Formula; Symmetry; System; Functional; Remark; Result
CrPtPd6; P4/mmm; Ag substituting for Pt, 1 in 4; mBEEF; -; "density of states within about 0.4 eV of the Fermi level 1.196 states/eV per atom; spin polarisation near the Fermi level 38.27 %; largest spin moment on one atom 3.510 μB"
LaCrF6; Fm-3m; neutral antisite Cr on the La sublattice, supercell size: 32 atoms, reference: pure elements; r2SCAN; -; formation energy 8.12 eV
Cd2HgSe2Te; Cm; P dopant on a Se site (next to 2 Cd and 2 Hg), on 1 of 12 sublattice sites; vdW-DF2; doubtful: it includes the strain energy of another functional's geometry; substitution energy 1.47 eV
Hf2MoFe3; R-3m; neutral Hf-on-Fe antisite, 24-atom cell, from the pure elements; r2SCAN; not the ground state; formation energy 0.86 eV
InGaAl2N4; Pm; -; PBEsol; -; "calculated widest gap near the Fermi level 1.709 eV; calculated gap between filled and empty levels 1.709 eV"
orthorhombic antiperovskite Ba3SiO; -; neutral Cu at an interstitial site, supercell size: 40 atoms, reference: pure elements; r²SCAN+D3(BJ)-ATM; doubtful: a label or description may not fit the structure that was computed; formation energy 1.00 eV
TaNb5C3; R3; neutral Ta vacancy, 36-atom cell, from the pure elements; r²SCAN+SOC; doubtful: it includes the strain energy of another functional's geometry; formation energy 5.33 eV
Rb2H2SeO2Cl4; Cmc21; neutral H interstitial, 44-atom cell, from the pure elements; PBEsol; -; formation energy 0.50 eV